{"compound": "intermetallic LaRuZn4", "space_group": "F-43m", "method": "PET-OMAD-S (machine-learned potential)", "K_0 [GPa]": 108}
{"compound": "intermetallic CrAu8", "space_group": "I4/mmm", "method": "MACE-MPA-0 (machine-learned potential)", "K_0 [GPa]": 135}
{"compound": "intermetallic Mo2Al3", "space_group": "I4/mmm", "method": "DFT (PBEsol)", "K_0 [GPa]": 153}
{"compound": "intermetallic Mo4Ag3", "space_group": "Fmmm", "method": "EAM (force field)", "remark": "doubtful: it relaxed to a cell whose proportions differ from the given one's by over 8%", "K_0 [GPa]": 166}
{"compound": "zincblende GaN", "experiment": "GaN (P63mc): bulk modulus 200 GPa", "method": "vdW-DF3-opt2", "K_0 [GPa]": 180}
{"compound": "LaLuSi2", "space_group": "Amm2", "method": "DFT (PBEsol)", "K_0 [GPa]": 84}
{"compound": "cobalt titanium silicide Co6TiSi4", "space_group": "P-6m2", "method": "PET-OMat-S (machine-learned potential)", "K_0 [GPa]": 205}
{"compound": "intermetallic Mn3CoPtNi7", "space_group": "Pmm2", "method": "PET-OMat-S (machine-learned potential)", "K_0 [GPa]": 154}